{"compound": "tetragonal (P42/nmc) phase of ZrO₂ doped with Pr on 6.25% of cation sites, with 1.56% of the O sites vacant for charge compensation", "system": "stress-free, one quasi-random Zr30Pr2O63 cell", "method": "r2SCAN+rVV10", "ECN of Pr": 7.3, "d_mean(Pr), bond length [Å]": 2.386, "ECN of Zr": 6.6, "d_mean(Zr), bond length [Å]": 2.153, "ECN of O": 3.3, "d_mean(O), bond length [Å]": 2.161}